First-principles data

Rb2NaCrF6 [Fm-3m]
functional: PBE
magnetization M: 0.30 μB/atom

cubic perovskite potassium nickel trifluoride, +1.5% (001) biaxial strain
functional: PBEsol+U
remark: not the ground state
magnetization M: 0.40 μB/atom

trigonal PtCo₂Ni [P3m1]
functional: r²SCAN
magnetization M: 1.20 μB/atom

rhombohedral Mn₂PBr [R3̄m]
functional: r²SCAN
remark: not the ground state
magnetization M: 1.58 μB/atom

Mn3NiN [Pm-3m], +1.5% uniaxial strain along [001], other dimensions held
functional: PBE
magnetization M: 1.53 μB/atom

manganese metagermanate ilmenite, under uniaxial strain of -3.6% in the [0001] direction, other dimensions fixed
functional: revTPSS
magnetization M: 0.00 μB/atom

cadmium chromium selenide spinel
functional: RPBE
magnetization M: 0.86 μB/atom
measured: saturation moment per atom 0.86 μB (spinel, 4.2 K)

tetragonal Rb₂KNi₃F₉ [P4/mmm]
functional: r²SCAN
magnetization M: 0.13 μB/atom

monoclinic MnFe₄Co₅ [P2/m]
functional: r²SCAN+rVV10
magnetization M: 2.20 μB/atom

cubic YTiFe₄ [F4̄3m], at the lattice parameters of YHfFe₄
functional: PBEsol
remark: doubtful
magnetization M: 1.01 μB/atom

Fe7Pd [Cmmm]
functional: PBE
magnetization M: 2.14 μB/atom

orthorhombic HfWFe₂ [Pmmm], at the lattice parameters of HfWRu₂
functional: PBE
magnetization M: 0.55 μB/atom